r2SCAN gives Li1 O6 Sb1 Te1 [P-31c] an enthalpy of formation of -1.46 eV per atom.

HSE06, with a whole hole predicts that Gd3CuO6 [P-1] (element: O, hole: whole) has an energy of the first inflection in the oxygen K-edge XANES calculated with HSE06 of 526.8 eV, an O K-edge first-peak energy (HSE06) of 527.11 eV, a X-ray absorption cross-section at the first maximum of the oxygen K edge calculated with HSE06 of 0.328 Mb and an O K-edge XAS energy at maximum intensity, E<sub>max</sub> (HSE06) of 537.0 eV.

r2SCAN gives VWNi6 [P4/mmm] a V/N of 11.2 Å³/atom.

r2SCAN, with independent particles predicts that B2 RuAl (gap: HSE06) has a thickness needed to block 193 nm light to OD 3 of 130 nm, a film RI at 193 nm of 2.26 and an imaginary refractive index k of the film at 193 nm of 0.80.

r2SCAN predicts that Ba1 Bi1 Sb1 [P2<sub>1</sub>/m] has a photon-energy span of the hyperbolic band of 0.00 eV, a CIE 1976 a,b chroma of 3, a lightness in CIE L*a*b* colour space of 76, a colour coordinate a* of 0.00, a b* of 3 and a flat-surface absorptance averaged over the solar spectrum of 50 %.

r2SCAN predicts that the (104) Cu2 Ge2 Y1 surface [I4/mmm] has a surface energy per unit area of 1.17 J/m².

MPB, on r2SCAN with the gap of HSE06 gives ilmenite NaSbO3 [R-3] a shortest wavelength with anomalous dispersion in a waveguide of 647 nm.

r2SCAN+rVV10 gives the (10-11) As2 Cd1 Sn2 surface [R-3m] a surface energy per unit area of 0.51 J/m².

HSE06 gives La2 S5 Sb1 [Pbam] a magnetization M of 0.00 Bohr magnetons per atom.

the Boltzmann equation for a metal (r2SCAN, scaled by Ziman's formula, with PBEsol's spin-orbit correction) gives C3 Hf2 Ta2 [C2/m] a Ziman resistivity ρ<sub>e</sub>-ph at T = 77 K (r²SCAN plus SOC correction, if any) of 2.87 uOhm cm.

r2SCAN+U gives Ni34 O40 Tc3 [I4/mmm] (remark: without scattering by spins) a directionally averaged isotopically pure lattice thermal conductivity κ<sub>lat</sub> at 300 K from the Boltzmann transport equation with r²SCAN+U of 15.74 W/m·K.

Measurements on NbN (phase not stated) find a work function of 3.92 eV. r2SCAN predicts that the (10-11) surface of NbN [P-62m] has a WF of 3.91 eV.

r2SCAN gives Ag3 O4 Sr1 [Pm-3n] a calculated energy band gap of 0.00 eV.

r2SCAN predicts that the (010) Ge2 O7 Y2 surface [P2<sub>1</sub>/c] has an IP of 6.72 eV.

r2SCAN+rVV10 predicts that Ba2 Ge1 Se1 [Cmcm] has an enthalpy of formation of -1.53 eV per atom.

derived from AMSET without the carriers' screening of phonons (r2SCAN's bands fitted to HSE06's, with spin-orbit coupling), and from the phonons' Boltzmann equation (r2SCAN+rVV10) gives O3 Rb2 Sn2 [I2<sub>1</sub>3] a figure of merit zT at 900 K and optimal electron doping, with κ<sub>l</sub> scaled from its 300 K value of 0.741.

Boltzmann equation in r2SCAN gives Cu2 In1 S3 [Cc] (temperature: 300) (remark: without scattering by electrons; metallic, and in good metals electrons carry most of the heat; the lattice part leaves out scattering by electrons, so may be too high) an average κ<sub>L</sub> (r2SCAN, 300 K) of 12.78 W/m·K, a lowest principal lattice thermal conductivity at 300 K from the phonon Boltzmann equation with r2SCAN force constants of 12.12 W/m·K and a max-to-min anisotropy ratio of the phonon thermal conductivity at 300 K from r²SCAN BTE calculations of 1.12.

r2SCAN+rVV10 gives the (010) Ge2 S1 surface [Cmcm] a surface energy per unit area of 0.15 J/m².

r2SCAN gives Ca2 Nb1 O6 Y1 [P2<sub>1</sub>/c] a lattice thermal conductivity along the most conductive direction at 300 K (BTE, r2SCAN) of 2.96 W/m·K.

r2SCAN predicts that the (01-18) Co4 Ti3 Zn1 surface [R-3m] has a surface energy per unit area of 2.36 J/m².

r2SCAN gives Al1 Nb1 Pd2 [P4/mmm] an RMS Fermi velocity v<sub>F</sub>,rms of 5.92 10⁵ m/s, a plasma frequency ω<sub>p</sub> along a of 6.35 eV, an ω<sub>p</sub>,b of 6.35 eV and a Drude plasma frequency for E ∥ c of 4.95 eV.

an optimally tuned hybrid (PBE-based) predicts that geikielite (MgTiO<sub>3</sub>) has a calculated E<sub>g</sub>,dir − E<sub>g</sub>,fund (OT hybrid functional) of 0.02 eV, a tuned fraction of short-range exact exchange of 25.4 % and a Wannier spread Ω of the orbital used for tuning of 1.00 Å².

r2SCAN gives Ga7 Li2 [Cm] an electronic contribution to the dielectric constant from r2SCAN of 25.61.

r2SCAN predicts that Y6C3Te2 [R-3m] has a V/N of 22.8 Å³/atom.

r2SCAN predicts that Pt7Cu [Fm-3m] has a rigidity modulus of 76 GPa and an elastic modulus of 209 GPa.

Boltzmann equation in PET-MAD, on a structure that the potential relaxed and DFT didn't gives Ca4TeSe3 [R3m] (temperature: 300, grain: 20) an average κ<sub>L</sub> at 300 K (MLIP, BTE) of 3.73 W/m·K, a maximum directional lattice thermal conductivity κ<sub>lat</sub> at T = 300 K (BTE with MLIP force constants) of 4.58 W/m·K, a smallest eigenvalue of κ<sub>lat</sub> (ML potential, phonon BTE, T = 300 K) of 2.02 W/m·K, a MLIP-based Boltzmann-transport lattice thermal conductivity anisotropy (highest/lowest direction) at 300 K of 2.26, an average isotopically pure lattice thermal conductivity at 300 K (BTE, machine-learning potential) of 3.82 W/m·K and a mean relative phonon linewidth at 300 K (BTE, machine-learning potential) of 1.35 %.

r2SCAN+rVV10 gives Mn1 Na2 S4 Sn1 [C2] a K<sub>0</sub> of 25 GPa.

r2SCAN+rVV10, with independent particles predicts that Ca2 Pt2 Zn1 [Immm] has an imaginary refractive index k of the film at 365 nm of 2.03 and a film RI at 365 nm of 2.10.

r2SCAN gives Mn1 Pt6 Zr1 [Fm-3m] a rigidity modulus of 93 GPa and an elastic modulus of 247 GPa.

Ziman's formula (on r2SCAN's electron-phonon coupling, with PBEsol's spin-orbit correction) gives ThPd5Ag2 [I4/mmm] a r2SCAN phonon-limited temperature coefficient of resistivity α at 300 K with any correction for spin-orbit coupling of 0.347 % per K.

r2SCAN+rVV10 predicts that Sc1 Te2 [Immm] has a K<sub>0</sub> of 55 GPa.

r2SCAN gives Na1 S3 Sc2 [P-3m1] a spectral width of the transparent region above the lowest plasmon frequency of 0.00 eV, a photon-energy span of the hyperbolic band of 0.78 eV, a CIE 1976 a,b chroma of 23, a lightness in CIE L*a*b* colour space of 39, a colour coordinate a* of 5 and a b* of -23.